## GaAl3As3Sb in P3m1, No. 156, +2.4% (0001) biaxial strain, out-of-plane dimension fixed
DFT-HSE06 results
lowest optical phonon frequency at Γ (imaginary shown as negative): 48.88 1/cm

## SrGa5 in P6/mmm, No. 191
rev-vdW-DF2 results
average DOS within approximately ±0.2 eV of the Fermi level: 0.443 states/eV per atom

## CaSn2Se3 in P-3m1, No. 164
r²SCAN+SOC results
formation enthalpy: -1.00 eV per atom

## K2MgCdAs2 in P-4m2
DFT-r2SCAN results
m_e*: 0.13 m_0